Within r2SCAN, Ti3VFe2 intermetallic (P4/mmm) is found to have an average volume per atom of 14 Å3/atom.
Cd on Ag's site in KAgO (I4/mmm) (in the growth that favours it most) was studied in r2SCAN with HSE06 band edges, where its formation energy in the +1 charge state with the Fermi level at the valence band maximum equals -0.50 eV.
Within r2SCAN+rVV10 with HSE06 band edges, the CdSnP2(101)/AgGaSe2(101) interface (remark: this method missed its lab check) is found to have a valence band discontinuity ΔEv (positive if higher in CdSnP2) of 0.16 eV and a conduction band discontinuity ΔEc (positive if higher in CdSnP2) of -0.03 eV.
CoPt5Sb (P4/mmm) was studied in r2SCAN + spin-orbit coupling, where its magnetic anisotropy energy density equals 1.09 MJ/m³ and its E_MAE equals 0.79 meV per magnetic atom.